Simulation summary

BeNbTiZr3B9 (P3m1, no. 156) / r2SCAN / resistivity ρ at 300 K: 8.8 micro-ohm cm
Ti6CsGe2Si4Te6 (Fmmm, no. 69) / r2SCAN / resistivity ρ at 300 K: 25.2 micro-ohm cm
ZrSi (zirconium monosilicide) (I41/amd, no. 141) / r2SCAN / resistivity ρ at 300 K: 16.9 micro-ohm cm [experiment: ZrSi (B27, Pnma): resistivity 49.4 μΩ cm]
NiSmH4 (Cmcm, no. 63) / r2SCAN / resistivity ρ at 300 K: 39.5 micro-ohm cm
AlFe4Si3 (Im-3m, no. 229) / PBEsol / resistivity ρ at 300 K: 7.5 micro-ohm cm
GaNi3Te2 (P63/mmc, no. 194) / r2SCAN / resistivity ρ at 300 K: 22.0 micro-ohm cm
In3GeO6 (R-3) / r2SCAN / resistivity ρ at 300 K: 22.2 micro-ohm cm
CrB-type vanadium monoboride / r2SCAN / resistivity ρ at 300 K: 10.1 micro-ohm cm [experiment: resistivity 35 μΩ cm (CrB type)]
Sc2LuN2 (P-3m1, no. 164) / r2SCAN / resistivity ρ at 300 K: 20.3 micro-ohm cm
LuNi2Cu2Al (Cmmm) / r2SCAN / resistivity ρ at 300 K: 10.2 micro-ohm cm
Tc3Sc2Si (P63/mmc, no. 194) / r2SCAN / resistivity ρ at 300 K: 26.8 micro-ohm cm
Hf5ScN5 (C2/m, no. 12) / r2SCAN / resistivity ρ at 300 K: 34.5 micro-ohm cm
Ti4GeB4N (P-6m2, no. 187) / r2SCAN / resistivity ρ at 300 K: 63.1 micro-ohm cm
Al5Au3Y2 (Ibam, no. 72) / r2SCAN / resistivity ρ at 300 K: 27.1 micro-ohm cm
K2H (P-3m1, no. 164) / r2SCAN / resistivity ρ at 300 K: 12.0 micro-ohm cm
Ti8N7 (Fm-3m, no. 225) / r2SCAN / resistivity ρ at 300 K: 51.2 micro-ohm cm
DyNiSi (Pnma) / r2SCAN / resistivity ρ at 300 K: 49.5 micro-ohm cm
Co2CaSi2 (I4/mmm, no. 139) / r2SCAN / resistivity ρ at 300 K: 11.5 micro-ohm cm
HfSc5N5 (C2/m, no. 12) / r2SCAN / resistivity ρ at 300 K: 19.9 micro-ohm cm
SnIn7O12 (R-3, no. 148) / r2SCAN / resistivity ρ at 300 K: 11.2 micro-ohm cm
YTe2Se (Cmcm, no. 63) / r2SCAN / resistivity ρ at 300 K: 19.5 micro-ohm cm
ordered Hf0.5Zr0.5N (R-3m, no. 166) / PBEsol / resistivity ρ at 300 K: 12.7 micro-ohm cm
B1 zirconium mononitride / r2SCAN / resistivity ρ at 300 K: 14.2 micro-ohm cm [experiment: resistivity 21 μΩ cm (fcc)]
TiZrSi (P-62m, no. 189) / r2SCAN / resistivity ρ at 300 K: 36.5 micro-ohm cm